When tetragonal La4Ag3Au [P4/mmm] is calculated with r2SCAN, the formation enthalpy is -0.4 eV atom⁻¹.
We ran r2SCAN on monoclinic Hf4Ti2C3S3 [C2/c] and found that its formation enthalpy is -1.5 eV atom⁻¹.
We ran r2SCAN on orthorhombic Sr2CuGe2Si [Fmmm] and found that its formation enthalpy is -0.6 eV atom⁻¹.
We ran r2SCAN on tetragonal CaAu2Zn2 [P4/nmm] and found that its formation enthalpy is -0.5 eV atom⁻¹.